Calculated properties

HfTiH4 (R-3m), V substituting for Ti, 1 in 4 | DFT-PBE | DOS near E$_F$ (about ±0.4 eV): 0.439 states/eV per atom
titanium monosilicide (Cmmm, #65), Ge substituting for Si, 25% Ge-doped | WC | DOS near E$_F$ (about ±0.4 eV): 0.647 states/eV per atom